Simulation summary

MS-B86bl predicts that a Vac_Nb⁰ center (next to 3 Al, 3 Co, 9 Fe and 1 Nb) in Nb3Fe7CoAl in P3m1 (pure-element reservoirs, 36-atom supercell) (remark: not the ground state; doubtful: it includes the strain energy of another functional's geometry) has an energy of formation of 3.39 eV.
HSE06+D3 predicts that an As_S center in SiSSe in C2/m (doped with 10% arsenic) has a unit-cell edge length a of 11.81 Å, a unit cell dimension b of 5.714 Å, a c of 5.642 Å, an average nearest-neighbor distance at the 2-coordinate dopant site of 2.347 Å and a change in average atomic volume of 0.966 %.
hybrid DFT (HSE06) predicts that Pd substituting for Y in AlB2-type YB2 in P6/mmm (1 in 18) has an electronic density of states near the Fermi level (within about 0.4 eV) of 0.230 states/eV per atom.
DFT (r2SCAN) gives an Al_Co⁰ center in ScCo4Al8 in I4/mmm (26-atom supercell) an electronic density of states near the Fermi level (within about 0.4 eV) of 0.511 states/eV per atom.
DFT (r2SCAN) predicts that Ag2V3S6Se in P-62m has an atomic volume of 17.2 Å3/atom.
DFT (r2SCAN) predicts that the (001) facet of Sn2HgBi2 in P-1 (film thickness 23.0 Å) has a specific surface energy of 0.44 J/m².
DFT (LDA) predicts that the (10-10) surface of Pd2Ag7 in P-31m (12.8 Å film) (remark: doubtful) has an electronic density of states near the Fermi level (within about 0.2 eV) of 0.404 states/eV per atom.
DFT (r2SCAN) predicts that a Pb_Ge center in V6AlGe in Pm-3 (substituted fraction x = 1/4) has a unit-cell edge length a of 4.796 Å, an average nearest-neighbor distance at the 12-coordinate dopant site of 2.788 Å and a change in average atomic volume of 2.300 %.
DFT (r2SCAN) gives a Zn_Cu⁰ center (14-fold site) in Cu3ZnAl2 in Imma (24-atom supercell) an electronic density of states near the Fermi level (within about 0.4 eV) of 0.192 states/eV per atom.
DFT (r2SCAN) gives the (010) facet of CsBr3 in Pnma (film thickness 9.8 Å) an IP of 6.23 eV.
MACE-MPA-0 (machine-learned potential) predicts that a Vac_Pd⁰ center (site 2 of 5) in Pd12AuSn3 in P4/mmm (pure-element reservoirs, 32-atom supercell) has an energy of formation of 1.21 eV.
vdW-DF2 predicts that Zr6RuPt2Si6 in Immm has an electronic density of states near the Fermi level (within about 0.4 eV) of 0.607 states/eV per atom.